DFT results

Task: estimate the PBEsol ΔSCF on r2SCAN+rVV10 geometries result for an F atom (bonded to Si; 0.1 Å above the adsorbate-free surface's top heavy atom; one of 3 alike) of intact adsorbed SiF4 on Si(100)-(2×1), with one NH2 and one H on each dimer, and every NH2 on the same side of the row (coverage 0.85 per nm²) (remark: not checked against measurements).
Answer: core-level F 1s binding-energy shift (relative to F bonded to Si in gaseous SiF4) -3.90 eV

Task: estimate the PBEsol ΔSCF on r2SCAN+rVV10 geometries result for an F atom (bonded to Si; the lower in binding energy of 2 such) of intact adsorbed SiF4 on β-Si3N4 (0001) surface without adsorbates (coverage 0.67 × 10¹⁴ cm⁻²) (remark: not checked against measurements; the surface is metastable, as it has a lower form; partly dissociated, with a bond stretched by over 18%; at best metastable, as a reacted form is lower).
Answer: core-level F 1s binding-energy shift (relative to F bonded to Si in gaseous SiF4) -1.61 eV

Task: estimate the r2SCAN ΔSCF on r2SCAN+rVV10 geometries result for an F atom (bonded to Hf of the surface) of reacted CF2 (split into CF (on Hf and O) and F (on Hf)) on bare monoclinic HfO2(-111) (coverage 0.76 per nm²) (remark: not checked against measurements; other products may be lower).
Answer: core-level F 1s binding-energy shift (relative to F bonded to C in gaseous CF2) -6.55 eV, initial-state part of the F 1s shift (relative to F bonded to C in gaseous CF2) -4.07 eV and final-state (screening) part of the F 1s shift (relative to F bonded to C in gaseous CF2) -2.48 eV

Task: estimate the PBEsol ΔSCF on r2SCAN+rVV10 geometries result for an F atom (in a molecule with no bond to the surface; bonded to C; one of 6 alike) of intact adsorbed hexafluoroacetylacetone (enol) on amorphous SiO2 with a surface Si-CH3 density of 4.1 nm⁻² (coverage 0.69 × 10¹⁴ cm⁻²) (remark: not checked against measurements; one small patch, and a learned potential made the glass; at best metastable, as a reacted form is lower).
Answer: core-level F 1s binding-energy shift (relative to F bonded to C in gaseous Hhfac, a mean over 6 such atoms) -1.18 eV